{"compound": "tetragonal Pt4 Si1", "space_group": "I4/m", "method": "r²SCAN", "interband ε2 (0.5 eV)": 77, "interband ε2 (0.75 eV)": 41, "interband ε2 (1 eV)": 35, "interband ε2 (1.25 eV)": 28, "interband ε2 (1.5 eV)": 23, "interband ε2 (2 eV)": 16}